Simulation summary

compound; symmetry; system; theory; remark; result
ZnNi2Ge; Fm-3m, #225; r2SCAN structure; HSE06 + Boltzmann transport with a constant relaxation time; the same calculation in r2SCAN missed its lab check on Hall coefficients for a constant mean free path; initial slope dρ_H/dB of the ordinary Hall resistivity at 295 K (negative if electron-like) 0.457 ×10⁻¹⁰ m³/C
PbAl5Ba5; P-6m2, #187; r2SCAN structure; r2SCAN + Boltzmann transport with a constant mean free path; this method missed its lab check; "initial slope dρ_H/dB of the ordinary Hall resistivity for B ∥ a at 295 K (negative if electron-like) 12.2 ×10⁻¹⁰ m³/C; initial slope dρ_H/dB of the ordinary Hall resistivity at 295 K for B ∥ c (negative if electron-like) -2.29 ×10⁻¹⁰ m³/C; ordinary ⟨R_H⟩ (295 K, B → 0, orientation average) 7.35 ×10⁻¹⁰ m³/C"
cubic Laves phase Ir2Sc; -; r2SCAN structure; HSE06 + Boltzmann transport with a constant mean free path; "the same calculation in r2SCAN missed its lab check; the lattice has imaginary phonons at 295 K in one or more functionals; the mean Hall coefficient's sign depends on the scattering that is assumed"; initial slope dρ_H/dB of the ordinary Hall resistivity at 295 K (negative if electron-like) 4.69 ×10⁻¹⁰ m³/C
Be2CaGe2; P4/nmm, #129; r2SCAN structure; r2SCAN + Boltzmann transport with a constant relaxation time; "this method missed its lab check on Hall coefficients for a constant mean free path; so anisotropic that a polycrystal's value can lie far from the mean"; "initial slope dρ_H/dB of the ordinary Hall resistivity for B ∥ a at 295 K (negative if electron-like) 4.39 ×10⁻¹⁰ m³/C; initial slope dρ_H/dB of the ordinary Hall resistivity at 295 K for B ∥ c (negative if electron-like) 1.13 ×10⁻¹⁰ m³/C; ordinary ⟨R_H⟩ (295 K, B → 0, orientation average) 3.30 ×10⁻¹⁰ m³/C"
BaAlGeF; P4/nmm; r2SCAN structure; PBEsol + Boltzmann transport with a constant relaxation time; "the same calculation in r2SCAN missed its lab check on Hall coefficients for a constant mean free path; the mean Hall coefficient's sign depends on the scattering that is assumed; may not be converged; so anisotropic that a polycrystal's value can lie far from the mean; numerically unsure, as it hardly conducts in one direction"; "initial slope dρ_H/dB of the ordinary Hall resistivity for B ∥ a at 295 K (negative if electron-like) -57.5 ×10⁻¹⁰ m³/C; initial slope dρ_H/dB of the ordinary Hall resistivity at 295 K for B ∥ c (negative if electron-like) 9.20 ×10⁻¹⁰ m³/C; ordinary ⟨R_H⟩ (295 K, B → 0, orientation average) -35.2 ×10⁻¹⁰ m³/C"
Hf5Si3; P63/mcm; r2SCAN structure; HSE06 + Boltzmann transport with a constant mean free path; "the same calculation in r2SCAN missed its lab check; the mean Hall coefficient's sign depends on the scattering that is assumed"; "initial slope dρ_H/dB of the ordinary Hall resistivity for B ∥ a at 295 K (negative if electron-like) -1.18 ×10⁻¹⁰ m³/C; initial slope dρ_H/dB of the ordinary Hall resistivity at 295 K for B ∥ c (negative if electron-like) 2.24 ×10⁻¹⁰ m³/C; ordinary ⟨R_H⟩ (295 K, B → 0, orientation average) -0.043 ×10⁻¹⁰ m³/C"
B2 AlIr; -; r2SCAN structure; PBEsol + Boltzmann transport with a constant mean free path; "the same calculation in r2SCAN missed its lab check; the mean Hall coefficient's sign depends on the scattering that is assumed"; initial slope dρ_H/dB of the ordinary Hall resistivity at 295 K (negative if electron-like) -3.25 ×10⁻¹⁰ m³/C
SnPdY; Pnma, #62; r2SCAN structure, axes b < a < c; LAK + Boltzmann transport with a constant mean free path; "the same calculation in r2SCAN missed its lab check; a component's sign depends on the scattering that is assumed"; "initial slope dρ_H/dB of the ordinary Hall resistivity for B ∥ a at 295 K (negative if electron-like) 5.78 ×10⁻¹⁰ m³/C; ordinary Hall effect (OHE) coefficient in a weak b-axis magnetic field at 295 K (negative for electrons) -0.367 ×10⁻¹⁰ m³/C; initial slope dρ_H/dB of the ordinary Hall resistivity at 295 K for B ∥ c (negative if electron-like) 3.10 ×10⁻¹⁰ m³/C; ordinary ⟨R_H⟩ (295 K, B → 0, orientation average) 2.83 ×10⁻¹⁰ m³/C"
Cu4La5P4O4Cl2; I4/mmm, #139; r2SCAN structure; r2SCAN + SOC + Boltzmann transport with a constant relaxation time; "the same calculation in r2SCAN missed its lab check on Hall coefficients for a constant mean free path; a component's sign depends on the scattering that is assumed; may not be converged; so anisotropic that a polycrystal's value can lie far from the mean; numerically unsure, as it hardly conducts in one direction"; "initial slope dρ_H/dB of the ordinary Hall resistivity for B ∥ a at 295 K (negative if electron-like) 49.0 ×10⁻¹⁰ m³/C; initial slope dρ_H/dB of the ordinary Hall resistivity at 295 K for B ∥ c (negative if electron-like) -3.11 ×10⁻¹⁰ m³/C; ordinary ⟨R_H⟩ (295 K, B → 0, orientation average) 31.6 ×10⁻¹⁰ m³/C"
Ga4La3Cl; I4/mcm, #140; r2SCAN structure; r2SCAN + Boltzmann transport with a constant relaxation time; "this method missed its lab check on Hall coefficients for a constant mean free path; the mean Hall coefficient's sign depends on the scattering that is assumed"; "initial slope dρ_H/dB of the ordinary Hall resistivity for B ∥ a at 295 K (negative if electron-like) -1.06 ×10⁻¹⁰ m³/C; initial slope dρ_H/dB of the ordinary Hall resistivity at 295 K for B ∥ c (negative if electron-like) 16.4 ×10⁻¹⁰ m³/C; ordinary ⟨R_H⟩ (295 K, B → 0, orientation average) 4.77 ×10⁻¹⁰ m³/C"
Rh6MgP4; P-6m2, #187; r2SCAN structure; HSE06 + Boltzmann transport with a constant mean free path; "the same calculation in r2SCAN missed its lab check; the mean Hall coefficient's sign depends on the scattering that is assumed"; "initial slope dρ_H/dB of the ordinary Hall resistivity for B ∥ a at 295 K (negative if electron-like) -4.73 ×10⁻¹⁰ m³/C; initial slope dρ_H/dB of the ordinary Hall resistivity at 295 K for B ∥ c (negative if electron-like) 4.38 ×10⁻¹⁰ m³/C; ordinary ⟨R_H⟩ (295 K, B → 0, orientation average) -1.69 ×10⁻¹⁰ m³/C"
L12 NbZn3; Pm-3m; r2SCAN structure; LAK + Boltzmann transport with a constant mean free path; "the same calculation in r2SCAN missed its lab check; the mean Hall coefficient's sign depends on the scattering that is assumed"; initial slope dρ_H/dB of the ordinary Hall resistivity at 295 K (negative if electron-like) 0.805 ×10⁻¹⁰ m³/C
InNi2La2; P4/mbm, #127; r2SCAN structure; r2SCAN + SOC + Boltzmann transport with a constant mean free path; "the same calculation in r2SCAN missed its lab check; the mean Hall coefficient's sign depends on the scattering that is assumed"; "initial slope dρ_H/dB of the ordinary Hall resistivity for B ∥ a at 295 K (negative if electron-like) 2.30 ×10⁻¹⁰ m³/C; initial slope dρ_H/dB of the ordinary Hall resistivity at 295 K for B ∥ c (negative if electron-like) 1.22 ×10⁻¹⁰ m³/C; ordinary ⟨R_H⟩ (295 K, B → 0, orientation average) 1.94 ×10⁻¹⁰ m³/C"
InNi2Lu2; Cmmm, #65; r2SCAN structure, axes c < a < b; r2SCAN + SOC + Boltzmann transport with a constant relaxation time; "the same calculation in r2SCAN missed its lab check on Hall coefficients for a constant mean free path; a component's sign depends on the scattering that is assumed; so anisotropic that a polycrystal's value can lie far from the mean"; "initial slope dρ_H/dB of the ordinary Hall resistivity for B ∥ a at 295 K (negative if electron-like) -3.63 ×10⁻¹⁰ m³/C; ordinary Hall effect (OHE) coefficient in a weak b-axis magnetic field at 295 K (negative for electrons) 0.031 ×10⁻¹⁰ m³/C; initial slope dρ_H/dB of the ordinary Hall resistivity at 295 K for B ∥ c (negative if electron-like) -1.44 ×10⁻¹⁰ m³/C; ordinary ⟨R_H⟩ (295 K, B → 0, orientation average) -1.68 ×10⁻¹⁰ m³/C"
TaPt3; P21/m; r2SCAN structure, axes a < b < c; r2SCAN + SOC + Boltzmann transport with a constant relaxation time; "the same calculation in r2SCAN missed its lab check on Hall coefficients for a constant mean free path; a component's sign depends on the scattering that is assumed; so anisotropic that a polycrystal's value can lie far from the mean"; ordinary ⟨R_H⟩ (295 K, B → 0, orientation average) -0.411 ×10⁻¹⁰ m³/C
Nb5Te4; I4/m, #87; r2SCAN structure; r2SCAN + Boltzmann transport with a constant relaxation time; "this method missed its lab check on Hall coefficients for a constant mean free path; the mean Hall coefficient's sign depends on the scattering that is assumed"; "initial slope dρ_H/dB of the ordinary Hall resistivity for B ∥ a at 295 K (negative if electron-like) -2.00 ×10⁻¹⁰ m³/C; initial slope dρ_H/dB of the ordinary Hall resistivity at 295 K for B ∥ c (negative if electron-like) -4.83 ×10⁻¹⁰ m³/C; ordinary ⟨R_H⟩ (295 K, B → 0, orientation average) -2.95 ×10⁻¹⁰ m³/C"